Crystal  Symmetry  System  Method  Remark  Result
NbSi2C3  P3m1  point defect V_Si^{×} (site 2 of 2), 24-atom cell  MS2  -  mean density of states in a window of roughly ±0.4 eV centred on E_F 0.259 states/eV per atom
Pt3NiSiGe3  Pm  -  r2SCAN+rVV10  -  mean density of states in a window of roughly ±0.4 eV centred on E_F 0.279 states/eV per atom
Ge3Sn  P3m1  point defect Mn_Ge (next to 1 Ge and 3 Sn), 1 in 27  WC  -  mean density of states in a window of roughly ±0.4 eV centred on E_F 0.145 states/eV per atom; spin polarization near the Fermi level 8.86 %; total magnetic moment per cell 3.36 Bohr magnetons; largest on-site spin moment 3.272 Bohr magnetons
Al13Os4  C2/m  -  r2SCAN+rVV10  -  mean density of states in a window of roughly ±0.4 eV centred on E_F 0.229 states/eV per atom
Si3CGe2  Cm  point defect B_C (site 1 of 2), 1 in 6  r²SCAN  -  mean density of states in a window of roughly ±0.4 eV centred on E_F 0.089 states/eV per atom
Sc2PCl3  P4/mmm  -  GGA-PBE  doubtful  mean density of states in a window of roughly ±0.4 eV centred on E_F 0.293 states/eV per atom
NbMoSe4  Pmma  -  vdW-DF-cx  doubtful  mean density of states in a window of roughly ±0.4 eV centred on E_F 0.496 states/eV per atom
TiNb3Mo2C3  P3m1  Ta substituting for Ti, 1 in 4  LAK  -  mean density of states in a window of roughly ±0.4 eV centred on E_F 0.445 states/eV per atom
RuCoPdNiSi8  Cm  -  r²SCAN  -  mean density of states in a window of roughly ±0.4 eV centred on E_F 0.261 states/eV per atom
Zr3VN4  Cmmm  -  GGA-PBEsol  -  mean density of states in a window of roughly ±0.4 eV centred on E_F 0.414 states/eV per atom; spin polarization near the Fermi level 8.42 %; largest on-site spin moment 0.896 Bohr magnetons
B2 AlRh  Pm-3m  Mo substituting for Al, 25% Mo  r²SCAN  -  mean density of states in a window of roughly ±0.4 eV centred on E_F 0.627 states/eV per atom; spin polarization near the Fermi level 57.10 %; total magnetic moment per cell 2.671 Bohr magnetons; largest on-site spin moment 1.480 Bohr magnetons
In4AsN2Sb  Pmm2  -  PBEsol+D3(BJ)  -  mean density of states in a window of roughly ±0.4 eV centred on E_F 0.277 states/eV per atom
hexagonal Ta2N  P-31m  -  GGA-PBE  -  mean density of states in a window of roughly ±0.4 eV centred on E_F 0.371 states/eV per atom
Zr2CN  P-3m1  -  LAK  -  mean density of states in a window of roughly ±0.4 eV centred on E_F 0.214 states/eV per atom
Sn6Ge3Si5  P1  -  r2SCAN+rVV10  -  mean density of states in a window of roughly ±0.4 eV centred on E_F 0.074 states/eV per atom
HfZrC2  P4/mmm  -  GGA-PBEsol  -  mean density of states in a window of roughly ±0.4 eV centred on E_F 0.148 states/eV per atom
NiCuAlIn  I4/mmm  -  r²SCAN  -  mean density of states in a window of roughly ±0.4 eV centred on E_F 0.239 states/eV per atom
hcp Cd  -  under +2% of biaxial strain in the (0001) plane  r²SCAN  -  mean density of states in a window of roughly ±0.4 eV centred on E_F 0.294 states/eV per atom
L10 NiCu  -  point defect V_Cu^{×}, 32-atom cell  GGA-PBEsol  doubtful  mean density of states in a window of roughly ±0.4 eV centred on E_F 1.192 states/eV per atom; spin polarization near the Fermi level -14.36 %; total magnetic moment per cell 2.112 Bohr magnetons
WTi3O8  Cmmm  point defect V_O^{×} (site 2 of 3), 24-atom cell  GGA-PBE  doubtful  mean density of states in a window of roughly ±0.4 eV centred on E_F 0.487 states/eV per atom; spin polarization near the Fermi level 36.20 %
Pt5AgCu3Al3  P2/m  point defect Au_Pt (next to 2 Ag, 4 Al, 4 Cu and 2 Pt), 10% Au  GGA-PBEsol  -  mean density of states in a window of roughly ±0.4 eV centred on E_F 0.251 states/eV per atom
In3La3TlGa2  P3  point defect Cd_Ga (next to 3 In and 6 La), 1 in 6  GGA-PBE  -  mean density of states in a window of roughly ±0.4 eV centred on E_F 0.662 states/eV per atom
Si5C  P-6m2  point defect Ga_Si (site 3 of 5), 1 in 30  GGA-PBEsol  -  mean density of states in a window of roughly ±0.4 eV centred on E_F 0.164 states/eV per atom
Hf3Zr3C4N2  P321  -  DFT-LDA  -  mean density of states in a window of roughly ±0.4 eV centred on E_F 0.301 states/eV per atom